DD-PBE0 on HSE06 geometries gives the (C_O–V_O) defect complex in ferroelectric orthorhombic hafnium(IV) oxide (charge +1, spin 1/2, on the O site with 4 Hf at a mean 2.18 Å and the O site with 4 Hf at a mean 2.18 Å, about C1 symmetry, nucleus: Hf with 7 O at 2.02 to 2.25 Å, 4.45 Å from the atom with the most spin) (remark: this charge is never the stable one; the electron may be partly the host's own) an atomic spin population (Voronoi partitioning) of 0.007 electrons. r²SCAN on HSE06 geometries predicts that B on Si's site next to Ga on Si's site in 4H-SiC in P63mc (4H polytype, charge -1, spin 1/2, on the hexagonal site of Si and the hexagonal site of Si, about C1 symmetry, nucleus: C with 3 Si at 1.85 to 1.87 Å and 1 Ga at 1.98 Å, 3.29 Å from the atom with the most spin) has an atomic spin population (Voronoi partitioning) of 0.062 electrons.